Computed values

Q: What does DFT (PBEsol) give for TiIrRh (P2/c)?
A: The mean bond length at the Ir site for 12-fold coordination is 2.716 Å.

Q: What does DFT (r2SCAN) give for Nb4Mo8Ir3Rh (Cm)?
A: The mean bond length at the Ir site for 12-fold coordination is 2.810 Å and the mean bond length at the Rh site for 12-fold coordination is 2.812 Å.